DFT results

According to the study of adsorption in HSE06 (starting from r²SCAN's structures), the Ag2MnTeO6 (0001) surface (space group P-31c) (slab: large) has a ΔE_ads(H2O) at the HSE06 level of -0.49 eV.